RhPO4 [Imma], holes by r2SCAN with spin–orbit coupling (remark: The undoped crystal's own electrons and holes change the coefficient by 10 μV/K or more up to 10¹⁸ per cm³ at 900 K, and the second set's often at heavier doping and lower temperature too. Those values hang on the gap, and on giving electrons and holes the same relaxation time. r2SCAN usually makes a gap too narrow. HSE06 gives these bands a gap of 3.14 eV) -> thermopower at 300 K for a doping level of 1e+18 cm⁻³ 671 μV/K, thermopower at 300 K for a doping level of 1e+19 cm⁻³ 473 μV/K, thermopower at 300 K for a doping level of 1e+20 cm⁻³ 276 μV/K, thermopower at 300 K for a doping level of 1e+21 cm⁻³ 94 μV/K
BaHfF₆ [No. 67], electrons in the conduction band by r2SCAN with spin–orbit coupling -> thermopower at 300 K for a doping level of 1e+18 cm⁻³ -658 μV/K, thermopower at 300 K for a doping level of 1e+19 cm⁻³ -460 μV/K, thermopower at 300 K for a doping level of 1e+20 cm⁻³ -271 μV/K, thermopower at 300 K for a doping level of 1e+21 cm⁻³ -121 μV/K